With GGA-PBE, we obtain for tetragonal Ti2CN (P4/mmm, #123) (at p = 8 GPa) a volume per atom of 9.6 Å^3/atom.
Calculations on hexagonal MoNbS4 (P-6m2, #187) (biaxial ε∥ = +1.2%, (0001) plane) with PBE+D3(BJ) yield a lattice parameter a of 3.265 Å, a unit cell dimension c of 11.94 Å, a ρ of 4.779 g/cm^3, a ⟨dNN⟩ of 2.442 Å, a shortest bond length from S to its first coordination sphere of 2.425 Å and a longest S bond length in the first coordination shell of 2.459 Å.
With MACE-MPA-0 (machine-learned potential), we obtain for hexagonal Zr5Bi3P (P63/mcm, #193) a formation energy from the elements of -0.66 eV/atom.
Calculations on orthorhombic ordered Sn0.5Ge0.5O (Cmc21, #36) with rev-vdW-DF2 yield a volume per atom of 16.5 Å^3/atom.